Task: estimate the PBEsol result for the (001) surface of CaPd2Sb [Pnma] (9.1 Å film).
Answer: calculated energy gap 0.00 eV

Task: estimate the HSE06 result for hexagonal ScPtSn [P-62m, no. 189] (remark: doubtful: it includes the strain energy of another functional's geometry).
Answer: ΔEf -1.18 eV/atom

Task: estimate the PBEsol result for N substituting for O (4-fold site) in RbFeS2O8 [P-3] (1 in 24) (remark: not the ground state).
Answer: calculated largest spacing between adjacent energy levels near the Fermi level 0.518 eV and calculated electronic gap between occupied and empty levels 0.000 eV

Task: estimate the HSEsol result for a monoclinic Ba2Sr6Ca(110) slab [C2/m, no. 12] (t_film = 10.8 Å).
Answer: calculated energy gap 0.00 eV